At the r2SCAN ΔSCF on r2SCAN+rVV10 geometries level, a C atom (in CH3; bonded to 3 H, and to Pt of the surface) of the adsorbed product of the step AlMe2(OiPr) → AlMe(OiPr)* + Me* on clean Pt(111) surface (coverage = 0.94/nm2) (remark: not checked against measurements; the program warned about the relaxation's electronic state; the product may have lower forms) shows a C 1s CLS (reference: C bonded to 3 H and Al in gas-phase Al(CH3)2(OiPr), work function φ of the adsorbate-free surface added) of -0.92 eV, an initial-state part of the C 1s shift (relative to C bonded to 3 H and Al in gaseous AlMe2(OiPr), after adding the adsorbate-free surface's work function) of 2.11 eV and a final-state (screening) part of the C 1s shift (relative to C bonded to 3 H and Al in gaseous AlMe2(OiPr), after adding the adsorbate-free surface's work function) of -3.03 eV.
According to rev-vdW-DF2, the reaction N2H4* → 2 NH2* on Ir(211) precovered with 1.6 acac per nm² (1.82 nm² cell, acac: acetylacetonate) (remark: not checked against measurements; the layer rearranges into a higher form than its reference, and a lower one may exist; the layer has a lower arrangement that the search missed; the search may have missed a lower arrangement of the layer) has a ΔE of reaction with adsorbates at infinite separation of -2.06 eV.
According to HSE06, a scandium dopant on a cerium site (Sc_Ce) in ceria (CeO₂) (spin magnetic moments of 1 and 0 μB in charge states 0 and -1, respectively) (remark: such values missed their lab check) has an effective phonon energy at charge 0, 0/-1 configuration coordinate of 28 meV, an E_rel (q = -1, from the q = 0 geometry) of 1.53 eV, a Huang–Rhys factor for lattice relaxation after the charge-state change 0 → -1, evaluated in charge state -1 of 47, an effective phonon energy at charge -1, 0/-1 configuration coordinate of 31 meV and a 0 K emission peak width (FWHM) for capture of a CBM electron by the 0 charge state of 0.56 eV.
At the optB88-vdW on rev-vdW-DF2 geometries level, an ordered monolayer of the phosphonic acid C4H11O3P (R-PO(OH)2 → RPO3* + H2, R = butyl) on bare Ag(111) surface (surface density 4.63 molecules per nm², 1 in each cell) (remark: this kind of calculation missed its lab check; such changes were mostly too negative; noisy by about 0.05 eV) shows a work function difference (coated minus uncoated) of 0.48 eV.
According to r2SCAN, a Zn atom (bonded to 5 O at 1.99 to 2.19 Å) in a-InGaZnO (In:Ga:Zn = 5:1:3) (defect-free, melt-quenched sample 6) (remark: such values missed their lab check; a learned potential made the glass) has a nuclear quadrupole coupling constant C_Q of ⁶⁷Zn of 16.5 MHz and an EFG asymmetry parameter η of 0.81.
According to HSE06, a V_O–Cl pair near the amorphous SiO₂/β-Ga₂O₃(-201) heterointerface (depth 1.0 Å in β-Ga₂O₃ (from interface 1)) (remark: one site in one model) has a total spin magnetization in charge state +1 of 0.00 Bohr magnetons, a length of the shortest bond formed by the Cl atom, with Ga, charge state +1 of 2.428 Å and an IAO charge of the Cl atom, charge state +1 of -0.11 e.
At the rev-vdW-DF2//r2SCAN+rVV10 level, the removal of one surface atom as SiI2(g) on initially bare Si(111), with adatoms and rest atoms (2×2), after adsorbing 5.2 I per nm² (1.53 nm² cell) (remark: not checked against measurements; a rebuilt layer, which a real surface needn't reach; an upper bound) shows a removal energy of the most easily removed site found, with surface species providing any ligands of 3.60 eV.
According to r2SCAN, K migration by the vacancy mechanism in Ru (space group P63/mmc) (on Ru's site, paired with a vacancy of Ru) (remark: not checked against measurements) has a 3D migration barrier of 2.68 eV, an energy of the highest solute–vacancy exchange transition state above the lowest-energy solute–vacancy pair of 2.68 eV and a solute–vacancy binding energy (positive = attractive) of 1.59 eV.
At the harmonic transition-state theory on RPBE//rev-vdW-DF2 level, the reaction MoCp2Cl2* + O* → MoCpCl2* + cyclo[CH(O)CHCHCHCH]* on Mo(110) precovered with 9.1 O per nm² (surface cell area 1.75 nm²) (remark: the barrier may be far too high, as the path may not begin at the reactant's lowest pose; only an estimate, as no saddle converged; may be too fast, as any rise to the separated fragments isn't counted) shows a log10 of the forward rate constant in site⁻¹ s⁻¹ at 200 °C and unit coverages of -6.1, a log10 of the forward rate constant in site⁻¹ s⁻¹ at 300 °C and unit coverages of -2.8 and a log10 of the forward rate constant in site⁻¹ s⁻¹ at 400 °C and unit coverages of -0.5.
At the LAK on r2SCAN geometries level, an In atom (bonded to 5 O; to 6 O without the defect; 3.95 Å from the defect) at an O vacancy holding one H (charge +1; as H on metal; the missing O was bonded to 2 Ga and 1 Zn; nearest metals Ga at 1.7 Å, Zn at 2.1 Å, Ga at 2.8 Å, Zn at 2.9 Å and In at 3.4 Å) in a-InGaZnO (In:Ga:Zn = 2:1:2) (remark: such values missed their lab check, which had only other elements; a learned potential made the glass; includes a lasting rearrangement of the glass) shows a quadrupole coupling constant C_Q of ¹¹⁵In of 160 MHz.
According to r2SCAN, a phosphorus dopant on a silicon site adjacent to a germanium dopant on a silicon site (P_Si–Ge_Si) in β-Si₃N₄ (total magnetization (μB): 0 for q = -1, 1 for q = -2, metastable minimum for q = -2) (remark: it has rearranged away from the named sites; one charge is never the lowest (negative U); from an extrapolated curve; such barriers missed their lab check, and real ones can be far lower) has an activation barrier for capture of an electron at charge -1, Marcus model of 0.19 eV and an E_b (Marcus), hole capture, q = -2 of 2.24 eV.
At the PBE0-D3(BJ)//ωB97X-D3(BJ) level, RhCl₃ + CH₄ → RhH(CH₃)Cl₃ (gas phase, oxidative addition) (remark: the same calculation in ωB97M-V missed its lab check on transition metals' reaction enthalpies; a ground state's spin is unsure; a species has a lower, rearranged form; a species is a high-lying triplet, not what would really form) shows an enthalpy change of the reaction at 298 K of 79.5 kJ/mol.